Computed values

HSE06 (partly with r2SCAN force constants) + T-matrix and Boltzmann transport run on MgO, Ni_Mg center, neutral, 2 unpaired electrons, 1e20 defects/cm³ (remark: the same calculation in r2SCAN missed its lab check; leaves out scattering by the defect's spin or reorientation) finished: decrease in the lattice contribution to the thermal conductivity at room temperature = 14 %, additional thermal resistivity at room temperature = 3.0 m K/kW